Computed values

According to mBEEF, HfNbCSn [P6_3mc] has an electronic density of states near the Fermi level (within about 0.2 eV) of 0.516 states/eV per atom.
At the DFT (PBEsol) level, the (11-20) surface of InB2P2As [P3m1] (3.5 Å film) shows an EA of 4.25 eV.
At the DFT (r2SCAN) level, ordered CoIn0.2Al0.8(110) [P4/mmm] (t_film = 8.0 Å) shows an electronic density of states near the Fermi level (within about 0.2 eV) of 0.699 states/eV per atom.
At the HISS level, a neutral Se-on-S antisite (next to 2 Ta and 1 W) in Ta3WS6Se2 [Imm2] (24-atom cell) shows an electronic density of states near the Fermi level (within about 0.4 eV) of 0.326 states/eV per atom.
At the DFT (r2SCAN) level, ordered LaP0.2As0.8(010) [Immm] (t_film = 9.1 Å) shows an ionisation energy of 3.79 eV.
According to DFT (r2SCAN), a Pd_Ti center in alpha-TiAu (substituted fraction x = 1/16) has a unit-cell edge length a of 3.334 Å, a lattice constant c of 6.056 Å, a mean dopant-site bond length (CN = 14) of 3.005 Å and a per-atom volume change ΔV/V0 of -0.001 %.
According to rigid-ion Morse (force field), the (010) surface of Mg2GeO4 [Pbam] (9.0 Å film) has a surface energy of 1.58 J/m².
At the hybrid DFT (HSE06) level, an Ag_Cu center in quadruple perovskite SrFe4Cu3O12 (substituted fraction x = 1/6) (remark: doubtful) shows a total spin moment ms of the cell of 27.99 μB and a largest atomic spin magnetic moment of 3.768 μB.
At the DFT (r2SCAN) level, a F_S center (site 2 of 3) in pentavanadium octasulfide [C2/m] (substituted fraction x = 1/16) shows a unit-cell edge length a of 11.32 Å, a length of lattice vector b of 6.881 Å, a lattice constant c of 8.046 Å, a mean dopant-site bond length (CN = 3) of 2.140 Å and a per-atom volume change ΔV/V0 of 3.868 %.
According to DFT (PBEsol), Ga substituting for Al in In4AlAs4Sb [I-4m2] (1 in 5) has a ΔE_sub of 0.29 eV.
At the DFT (PBEsol) level, a Sn_In⁰ center (site 1 of 4) in In9Sn2Bi [P4/mmm] (24-atom cell, μi = μi(pure element)) shows a defect formation enthalpy ΔHf of 0.00 eV.
At the PBEsol+DMFT level, an Al_Tl center in Na2TlFeO4 [P2/m] (substituted fraction x = 1/4) shows a maximum long-time d-shell magnetic moment in the paramagnetic phase of 4.743 μB and a max. d-shell μ_inst of 4.767 μB.